- CsRb₃Gd₄Se₈ (R-3m, no. 166): r2SCAN meta-GGA polycrystalline longitudinal sound velocity 3.573 km s⁻¹, aggregate shear-wave velocity V_S 2.071 km s⁻¹, Debye temperature from elastic constants 215.7 K
- V₆Cr₄MoIn (Immm, no. 71): GGA-PBEsol polycrystalline longitudinal sound velocity 6.195 km s⁻¹, aggregate shear-wave velocity V_S 2.838 km s⁻¹, Debye temperature from elastic constants 404.3 K
- half-Heusler ZrPdGe: MACE-MPA-0+D3(BJ) (machine-learned potential) polycrystalline longitudinal sound velocity 5.087 km s⁻¹, aggregate shear-wave velocity V_S 2.312 km s⁻¹, Debye temperature from elastic constants 291.4 K
- SnPtGe (F-43m, no. 216): PET-MAD-S 1.6 (machine-learned potential) polycrystalline longitudinal sound velocity 3.379 km s⁻¹, aggregate shear-wave velocity V_S 1.392 km s⁻¹, Debye temperature from elastic constants 171.5 K
- Ba₂RuAlO₆ (Fm-3m, no. 225): MACE-MPA-0 (machine-learned potential) (remark: not the ground state) polycrystalline longitudinal sound velocity 6.190 km s⁻¹, aggregate shear-wave velocity V_S 3.421 km s⁻¹, Debye temperature from elastic constants 486.1 K
- Mg₂Cd₂Zn₂Se₅S (C2, no. 5): GGA-PBEsol polycrystalline longitudinal sound velocity 4.194 km s⁻¹, aggregate shear-wave velocity V_S 2.016 km s⁻¹, Debye temperature from elastic constants 231.1 K
- Ba2AuAs (Fm-3m): HSE06 hybrid DFT polycrystalline longitudinal sound velocity 3.064 km s⁻¹, aggregate shear-wave velocity V_S 1.776 km s⁻¹, Debye temperature from elastic constants 185.0 K
- In₃Ga₂AlN₃As₃ (Cm, no. 8): PET-OMAD-S (machine-learned potential) polycrystalline longitudinal sound velocity 4.836 km s⁻¹, aggregate shear-wave velocity V_S 2.472 km s⁻¹, Debye temperature from elastic constants 311.0 K